Simulation summary

Compound, Space group, Theory, Result
orthorhombic Na2CoGeO4, "Pmn21, #31", r2SCAN+U, "d33,max 16.26 pC/N; piezoelectric coefficient e33 along the direction of its maximum 0.90 C m⁻²; highest e31,f of a substrate-clamped film 1.06 C m⁻²; hydrostatic charge constant (dh) 2.7 pC/N; minimum principal strain per unit electric field along the polar axis -10.6 pC/N; maximum shear piezoelectric coefficient 22.1 pC/N"
hexagonal BaPd3Au2, "P6/mmm, #191", r²SCAN, theoretical density 11.47 g cm⁻³; E_hull (compound itself excluded from the hull) -10 meV/atom; cohesion energy 4.06 eV/atom; electronic DOS g(EF) 0.51 per eV per atom
tetragonal SrPd4P2, "P42/mnm, #136", r2SCAN with the coupling to phonons, "electronic heat capacity coefficient calculated with r2SCAN, after any correction for spin-orbit interaction 10.29 mJ/(mol K²)"
Sr2Ni3, Cmce, r²SCAN, volume per atom 20 Å3/atom